Simulation summary

Au₅Cu₂Ni (space group No. 55); r2SCAN; bulk modulus 162 GPa
Fe3Al2CO2 (space group P-3m1); r2SCAN (remark: the magnetic order is undecided); largest atomic moment 2.91 μB; magnetisation 1.21 T; size of the spin polarisation at Fermi level 41 %; lead of parallel spins over the best other order 0.0 meV per magnetic atom
Cd2Si2SbAs3 (space group C2); r²SCAN+rVV10; formation energy -0.1 eV/atom
Cs₃Hf₁₂N₁₆ (space group No. 174); r²SCAN+rVV10 (remark: the magnetic order is undecided); largest atomic moment 0.21 μB; magnetisation 0.08 T; size of the spin polarisation at Fermi level 100 %
Cr₂MnO₆(110) (space group No. 136); r2SCAN; surface energy 1.1 J/m2
Ba₄In₃O₁₂Tc (space group No. 229), ion: H, by: interstitial, directions: 3; r²SCAN (on a learned potential's structures, which DFT didn't relax again where its forces were small, with any size correction from that potential's own relaxations); migration barrier for interstitial H in all three directions 0.3 eV
ordered CdTe₀.₇₅Se₀.₂₅ (space group No. 25); a search for surface states (r²SCAN+rVV10) (remark: may differ on a face or cut of like energy); computed reach of empty surface states into the gap 0.00 eV; computed reach of filled surface states into the gap 0.00 eV; computed part of the gap that surface states fill 0.00 eV
Al₂LiNO₂ (space group No. 58); r²SCAN+rVV10; hole self-trapping energy 0.25 eV; depth of the self-trapped hole's level 1.12 eV
KIr4Al3Ge (space group P4/nmm); r²SCAN+rVV10; bulk modulus 61 GPa
InLiSSe (space group No. 12); r²SCAN+rVV10; volume 24 Å³/atom
lutetium oxide hydroxide (space group No. 62); r2SCAN; formation energy -2.8 eV/atom
Ta3SeI4Br3 (space group P63mc); r²SCAN+rVV10; formation energy -0.8 eV/atom
Na7Bi2Nb5O21 (space group R-3); r2SCAN; magnetic moment 0.0 μB/atom
Co₅GePt₄ (space group No. 83); r2SCAN; largest atomic moment 2.16 μB; magnetisation 0.98 T; size of the spin polarisation at Fermi level 58 %; lead of parallel spins over the best other order 44 meV per magnetic atom
F₆Ge₁₀Se₁₇ (space group No. 5); r²SCAN+rVV10; shear modulus 9 GPa; Young's modulus 23 GPa
MnRhTe (space group No. 216); r2SCAN; shear modulus 30 GPa; Young's modulus 83 GPa
Al15Ti8IrO40 (space group P1); HSE06; formation energy -3.0 eV/atom
ordered InAs₀.₇₅P₀.₂₅(010) (space group No. 25); r²SCAN+rVV10; semilocal electron affinity 4.78 eV; semilocal ionisation energy 5.11 eV
Au₂NiZr (space group No. 59); r2SCAN; formation energy -0.5 eV/atom
anti-CdI2-type Ti2O (space group P-3m1); LDA; density 5.35 g/cm³; energy above competing phases 53 meV/atom; states at Fermi level 0.35 per eV per atom [expt.: density 5 g/cm³ (hexagonal, X-ray density)]
Al₂CuGe₄LiN₈ (space group No. 1); r2SCAN; formation energy -0.6 eV/atom
GeO₁₂SiSr₄Zr₂ (space group No. 148); HSE06; computed band gap 5.7 eV
Ga₃Y (space group No. 194); r2SCAN; density 6.45 g/cm³; energy above competing phases 8 meV/atom; cohesive energy 3.74 eV/atom; states at Fermi level 0.25 per eV per atom
Be₈S₃Se₇Zn₂ (space group No. 3); r²SCAN+rVV10; shear modulus 53 GPa; Young's modulus 131 GPa
Ba₃NTe (space group No. 63); r2SCAN; volume 35 Å³/atom
strontium dioxide (space group No. 139), ion: Cu, by: interstitial, directions: 1; a search for hops corrected in HSE06 (with a learned potential, which alone relaxed some or all structures) (remark: here with no correction for the supercell's size); migration barrier for interstitial Cu along the easiest path, by HSE06 0.04 eV
Na₈S₃₁Ti₈ (space group No. 1); r2SCAN; electronic permittivity by r2SCAN 6.45
K₂O₄RbV (space group No. 62); r2SCAN; formation energy -2.4 eV/atom
AlMg₂O₆Sb (space group No. 148); r2SCAN; volume 10 Å³/atom
β-NaFeO2-type lithium iron dioxide; r²SCAN+U; density 3.57 g/cm³; energy above competing phases 12 meV/atom [expt.: LiFeO2 (cubic, Fm-3m): density 4.368 g/cm³ (single crystal)]
ScCuAl2 (space group P4/mmm); r2SCAN; formation energy -0.4 eV/atom
CoS₂Zn(110) (space group No. 122), slab: large; the study of adsorption in HSE06 (starting from r²SCAN+rVV10's structures); adsorption energy of CO by HSE06 -0.73 eV